According to DFT-PBEsol, N substituting for C in rock-salt NbC (Fm-3m) (3.7% N) has a DOS within ~0.4 eV of E$_{F}$ of 0.364 states/eV per atom.
At the PBE+D3(BJ) level, Sc substituting for Nb in NbMo3Se8 (P-6m2) (1 in 4) shows a DOS within ~0.4 eV of E$_{F}$ of 0.207 states/eV per atom.
According to DFT-PBE, GaMg$_{2}$Li (Fm-3m) has a DOS within ~0.4 eV of E$_{F}$ of 0.272 states/eV per atom.
At the DFT-PBEsol level, AlGa$_{2}$N$_{2}$P (P3m1) shows a DOS within ~0.4 eV of E$_{F}$ of 0.068 states/eV per atom.
At the DFT-PBE level, C15 Laves phase BaPd2 (Fd-3m) shows a DOS within ~0.4 eV of E$_{F}$ of 0.300 states/eV per atom.
According to DFT (LDA), Ti$_{5}$HfN$_{6}$ (P2/m) has a DOS within ~0.4 eV of E$_{F}$ of 0.397 states/eV per atom.
At the DFT-PBE level, a neutral S vacancy (site 4 of 7) in NbW3S7Se (P3m1) (36-atom cell) shows a DOS within ~0.4 eV of E$_{F}$ of 0.187 states/eV per atom.
According to DFT-PBE, substitutional Cu on the Ni site in NiS (R-3m) (sublattice concentration 1/14) has a DOS within ~0.4 eV of E$_{F}$ of 0.650 states/eV per atom, a DOS spin polarization near E$_{F}$ of 0.42 %, a total magnetization of the cell of 0.297 μ_B and a largest atomic spin magnetic moment of 0.372 μ_B.